DFT results

Pr2GeI2 (P-3m1); hybrid DFT (HSE06) (remark: 4f levels left out); calculated E_g: 0.42 eV
DyMn6Ge6 (P6/mmm); DFT (r2SCAN); maximum atomic-sphere spin moment excluding 4f moments: 2.45 μ_B; energy by which the best altermagnetic configuration is favored over the best non-altermagnetic one: -171 meV per magnetic atom